Simulation summary

According to r²SCAN+rVV10, a free-standing (110)-cut membrane of rutile-structured TiO2 (P42/mnm) comprising 6 cationic layers (2×1 in-plane supercell, bare slab, 2 Dy replacing Ti plus 1 O vacancy in a 38 Å² cell, dopants in the film's middle layers) (remark: not checked against measurements) has a solution energy (taking up bixbyite Dy2O3 and giving off rutile TiO2) of 0.880 eV per Dy and a magnitude of the doping-induced change in the vacuum-level step of 0.68 eV.
At the r²SCAN+rVV10 level, a polar o-phase (Pca21) HfO2 (100) film with 6 layers of metal ions and vacuum on both sides (polar axis along c, 1×2 cell, no passivation, 2 Hf replaced by Dy with 1 vacant O site(s) per 51 Å² cell, dopants in the middle layers) (remark: not checked against measurements; the doped film is only metastable; includes a rearrangement of a face) shows an E_sol per Dy (bixbyite Dy2O3 → monoclinic HfO2) of 0.716 eV per Dy and a magnitude of the doping-induced change in the vacuum-level step of 0.42 eV.